Computed values

crystal, symmetry, theory, result
tetragonal U2CuSb4, #115, DFT-r2SCAN, "electrons per atom (filled shells, U 6d) 2.7; electrons per atom (filled shells, U 5f) 3.0; band centre from the Fermi level (filled shells, U 5f) -0.72 eV; electrons per atom (filled shells, Cu 3d) 9.7; band centre from the Fermi level (filled shells, Cu 3d) -3.68 eV; electrons per atom (filled shells, Sb 5s) 1.5"
hexagonal La6RuSb2, #189, r2SCAN+rVV10, volume 30.8 Å³ per atom